Calculated properties

Within rev-vdW-DF2//r2SCAN+rVV10, the reaction [C5H7O2]* + Ru(tmm)(CO)3 → [C5H7O2]Ru(tmm)(CO)2* + CO (Ru(tmm)(CO)3 = tricarbonyl(trimethylenemethane)ruthenium) at a full inhibitor layer of acetylacetone (enol) (bound by Hacac → C5H7O2* + ½ H2; 2.5 per nm²), less one molecule per cell, on bare Ru(0001) (1.57 nm² cell) (remark: not checked against measurements; other bonds change too) is found to have a reaction energy to the adsorbed products, relative to the separated reactants of -0.42 eV and a net reaction energy with reactants and products at infinite separation of 0.10 eV.